Q: What does HSE06 ΔSCF on r2SCAN+rVV10 geometries give for a surface O atom (bonded to Si, and to Al of the adsorbate; 0.4 Å below the adsorbate-free surface's top heavy atom) beside the adsorbed product of the step O-AlMe(OiPr)* + NH3 → O-Al(NH2)(OiPr)* + CH4 (earlier: AlMe2(OiPr) monomer binds at O-H and loses Me as CH4) on α-cristobalite SiO2(101) with 4.9 single silanols per nm² (coverage 0.61 per nm²) (remark: its lab check passed, but had no case like this; the product may have lower forms)?
A: The BE(O 1s) relative to E_vac of the surface prior to adsorption (single-line experimental calibration) is 536.85 eV and the O 1s BE shift from the substrate signal is -1.10 eV.